Calculated properties

low-density amorphous structure of InGaZnO4 at 4.75 grams per cubic centimetre, O atom (of those within 4 Å) whose 1s level changes most at an O vacancy holding one H (charge +1) | HSE06 ΔSCF on r2SCAN geometries (remark: not checked against measurements; a learned potential made the glass; without the cell's charged background, about 0.2 eV higher per unit of positive charge; some sites include a lasting rearrangement of the glass) | O 1s XPS binding-energy shift from the element's mean in the defect-free film (24-site average) 0.29 eV | shift in O 1s core-electron binding energy (ΔCEBE) from the O average of the film without defects, minimum of 24 sites -0.31 eV | O 1s chemical shift with respect to the average O 1s binding energy in the defect-free film, highest of 24 sites 0.87 eV
amorphous gallium zinc oxide with an atomic Ga:Zn ratio of 5:1, O atom (neighbours Ga at 1.83 Å (which has 4 O), Ga at 1.92 Å (4 O), Ga at 1.96 Å (5 O), Zn at 2.39 Å (5 O); 3.71 Å from the defect) at an O vacancy (charge +2; the missing O was bonded to 3 Ga; nearest metals Ga at 1.9 Å, Ga at 2.6 Å, Ga at 2.8 Å, Ga at 3.0 Å and Ga at 3.0 Å) | r2SCAN ΔSCF (remark: not checked against measurements; a learned potential made the glass; includes a lasting rearrangement of the glass; without the cell's charged background, about 0.2 eV higher per unit of positive charge) | O 1s core-level shift (CLS) from the mean O binding energy in the pristine film 0.42 eV
amorphous HfO2/amorphous InGaZn4O7 heterostructure, O atom (bonded to 1 Zn at 1.99 Å and 3 In at 2.13 to 2.40 Å; 4.7 Å from the defect's centre; 4.4 Å into the amorphous InGaZn4O7 from the interface) at an O vacancy with added NH (charge 0; 1.2 Å into the amorphous InGaZn4O7 from the interface) in a stack | r2SCAN ΔSCF on HSE06 geometries (remark: atoms' shifts narrowly missed their lab check; one small model of the interface) | O 1s XPS peak shift toward higher binding energy from the average position inside the amorphous InGaZn4O7 before the defect is introduced -0.08 eV
SiO2/Si(110) stack, O atom (bonded to 2 Si at 1.61 to 1.62 Å with an angle of 153°; 2.5 Å from the defect's centre; 4.9 Å into the amorphous SiO2 from the other interface) at an O vacancy (charge 0; 5.5 Å into the amorphous SiO2 from the interface) in a stack | r2SCAN ΔSCF on HSE06 geometries (remark: atoms' shifts narrowly missed their lab check; one small model of the interface) | ΔE_B(O 1s) relative to the same atom in the defect-free system -0.13 eV
HfO2/SiO2/strained-Si0.5Ge0.5(001) stack (Si in-plane lattice parameter), added O atom (bonded to 1 H at 0.96 Å and 1 Si at 1.64 Å with an angle of 118°; 0.3 Å into the amorphous SiO2 from the Si0.5Ge0.5/SiO2 interface at the channel's upper face) at a Si dangling bond (backed by one Ge, one O and one Si) with added OH (charge 0; 0.2 Å into the amorphous SiO2 from the Si0.5Ge0.5/SiO2 interface at the channel's upper face) in a stack | HSE06 ΔSCF (remark: atoms' shifts narrowly missed their lab check; one small model of the interface; the alloy is an ordered stand-in) | O 1s core-electron binding energy (CEBE) minus its mean inside the amorphous SiO2 on the channel's top face without the defect -0.53 eV
amorphous HfO2/amorphous In2O3 heterostructure, O atom (bonded to 1 H at 1.03 Å and 3 In at 2.15 to 2.22 Å; bonded to the added H; 5.0 Å into the amorphous In2O3 from the interface) at N on O's site with added H (charge +6; 4.6 Å into the amorphous In2O3 from the interface) in a stack | HSE06 ΔSCF (remark: atoms' shifts narrowly missed their lab check; one small model of the interface; includes a wider rearrangement of the stack; an unsure alignment; atoms move off their sites) | ΔE_B(O 1s) relative to the same atom in the defect-free system 1.64 eV
ZrHfO4 (No. 7), lanthanum-yttrium pair (La_Zr–Y_Zr), polar orthorhombic phase, Hf and Zr in alternate (001) planes, charge 0, atom: O with 1 O at 1.50 Å, 1 Hf at 2.13 Å, 1 Y at 2.16 Å and 1 La at 2.96 Å, 2.2 Å from the defect | r2SCAN ΔSCF (remark: such values missed their lab check; less sure, as charge may have moved towards the hole) | O 1s XPS chemical shift vs. the equivalent site in the defect-free crystal 2.72 eV | O 1s binding energy minus its site-averaged value in the defect-free lattice 2.50 eV | final-state contribution to the O 1s core-level shift relative to the same site in the perfect crystal 0.09 eV
clean hexagonal La2O3(0001), O atom (bonded to H and C, and to La of the surface; donating an H bond to O) of intact adsorbed iPrOH, coverage 0.83 per nm² | r2SCAN ΔSCF on r2SCAN+rVV10 geometries (remark: its lab check passed, but had no case like this; the substrate's O line converged slowly; a little less sure, as it converged slowly) | ΔE_B(O 1s) relative to the substrate line 3.55 eV | core-hole screening contribution to the O 1s BE shift relative to the substrate signal 1.72 eV